Calculated properties

| formula | space group | system | method | remark | result |
|---|---|---|---|---|---|
| monoclinic NiPdGeSi | Pm, No. 6 | 2:2 superlattice | LDA | - | density of states within about 0.4 eV of the Fermi energy 0.313 states/eV per atom |
| lead selenide (PbSe) | - | two-dimensional crystal, untwisted bilayer, Pb facing a hollow of the other layer | LDA | doubtful | ionization energy 5.96 eV |
| zinc-blende SiGe | - | 1:1 superlattice | PBE | - | calculated density 3.783 g cm⁻³; mean nearest-neighbour distance 2.430 angstrom; unit-cell parameter a 5.613 angstrom; average bond length from Si to its 4 closest atoms 2.430 angstrom; average bond length from Ge to its 4 closest atoms 2.430 angstrom |
| BiSbSeTe2 | - | sheet, two layers, turned 180°, Te over Te | PBE+D3 | doubtful | E_vac − E_CBM 5.39 eV |
| tetragonal Sn4TeSSe2 | P4/mmm, No. 123 | 3:3 superlattice | SevenNet-l3i5 (machine-learned potential) | - | ΔHf -0.36 eV/atom |
| niobium disulfide (NbS2) | - | two-dimensional crystal, bilayer, 180° twist, S on top of Nb | LDA | - | density of states within about 0.2 eV of the Fermi energy 0.588 states/eV per atom |
| Y2PtAuZn2 | P4mm | 1 + 1 superlattice | PW91 | - | density of states within about 0.4 eV of the Fermi energy 0.414 states/eV per atom |
| Si3H | - | two-dimensional crystal | GLLB-SC | - | calculated smallest direct gap 2.148 eV |
| hexagonal NiMn | P-6m2, No. 187 | - | PBEsol | doubtful | calculated density 9.189 g cm⁻³; mean nearest-neighbour distance 2.435 angstrom; unit-cell parameter a 2.435 angstrom; c-axis length 4.000 angstrom; average bond length from Mn to its 12 closest atoms 2.440 angstrom |
| cobalt chloride (CoCl2) | - | two-dimensional crystal | PBEsol | - | magnetic moment per atom 1.00 μB per atom |
| TaNbAsP | Cm | 1 + 1 superlattice | WC | doubtful: it includes the strain energy of another functional's geometry | ΔHf -0.84 eV/atom |
| tantalum disulfide (TaS2) | - | two-dimensional crystal, 2L, parallel, top-layer S over bottom-layer Ta | LDA (VWN) | - | density of states within about 0.2 eV of the Fermi energy 0.744 states/eV per atom |